compound & space group & theory & remark & net spin moment [μ_B/atom] \\
\hline
Sc9Al & Amm2 & r²SCAN & the magnetic order is undecided & 0.50 \\
orthorhombic ScAu2In & Cmcm & r²SCAN & - & 0.00 \\
trigonal Hf2HgPbN & P3m1 & r²SCAN & - & 0.00 \\
Rb2Sr2GeNb2O10 & I4mm & r²SCAN & - & 0.00 \\
SrAcMgAsO6 & P4/nmm & r²SCAN & - & 0.00 \\
rhombohedral Li2CaRh2Ga2 & R-3m & r2SCAN+rVV10 & - & 0.00 \\
tetragonal Li2CuPSe4 & I-4 & r²SCAN & - & 0.00 \\
GaCrMo2O8 & Immm & r²SCAN & - & 0.00 \\
orthorhombic MgInPTe & Pmn2_1 & r2SCAN+rVV10 & - & 0.00 \\
trigonal Co2HfTe2 & P-3m1 & r²SCAN & - & 0.00 \\
monoclinic MoTeO6 & P2_1/c & r2SCANh & - & 0.00 \\
chalcopyrite silver gallium selenide & I-42d & r2SCAN+rVV10 & - & 0.00 \\
K2MoO4 & Fd-3m & r2SCAN+U+rVV10 & - & 0.00 \\
trigonal Sc2Zr2Tl4C3 & P-3m1 & r²SCAN & - & 0.00 \\
trigonal Mo2CCl2 & P-3m1 & r2SCAN+rVV10 & - & 0.00 \\
Mn8Pd15Ge8H & F-43m & r²SCAN & - & 1.06 \\
monoclinic SbAsSeS2 & P2_1 & r2SCAN+D4 & - & 0.00 \\
orthorhombic LiReO4 (lithium perrhenate) & Cmcm & HSE06 & - & 0.00 \\
AlNbN2 & P63/mmc & r2SCANh & - & 0.00 \\
cubic Co3PtC & Pm-3m & r²SCAN & - & 1.13 \\
tetragonal GaZr4Sn3Te2Se2 & P-42m & r²SCAN & - & 0.00 \\
orthorhombic Tb2Ni2Al & Immm & r²SCAN & 4f moments left out & 0.00 \\
orthorhombic (H3O)LiSO4 & Pna2_1 & r²SCAN & - & 0.00 \\
orthorhombic Si7N8 & Imm2 & r²SCAN & - & 0.00 \\
Hf2Mo3N6 & P63/mcm & r²SCAN & - & 0.00 \\
hexagonal Zr2Mn3Si & P6_3/mmc & r²SCAN & the magnetic order is undecided & 0.00 \\
hexagonal KIrO2 & P6_3/mmc & r²SCAN & - & 0.00 \\
hexagonal GaAl3 & P6_3/mmc & r²SCAN & - & 0.00 \\
trigonal Al2Te3 (aluminum telluride) & P3_1 & HSE06 & - & 0.00 \\
orthorhombic Ba2IrPtSi2 & Cmc2_1 & r²SCAN & - & 0.00 \\
monoclinic Co4AsP3 & P2_1/m & r²SCAN & - & 0.15 \\
PbLa2Sb2Te3 & Cmcm & r2SCAN+rVV10 & - & 0.00 \\